{"compound": "CuGaSn", "space_group": "Fmmm", "method": "BLYP", "DOS near EF (about ±0.2 eV) [states/eV per atom]": 0.371}
{"compound": "rock-salt GaAs", "space_group": "Fm-3m", "method": "r2SCAN+rVV10", "DOS near EF (about ±0.2 eV) [states/eV per atom]": 0.516, "⟨vF⟩ [10⁵ m/s]": 9.305}
{"compound": "Ta2Se", "space_group": "P4/nmm", "system": "+2% (001) biaxial strain", "method": "HISS", "DOS near EF (about ±0.2 eV) [states/eV per atom]": 0.475}
{"compound": "TiAl3-type TaPt3", "method": "r²SCAN", "DOS near EF (about ±0.2 eV) [states/eV per atom]": 0.358, "⟨vF⟩ [10⁵ m/s]": 5.627}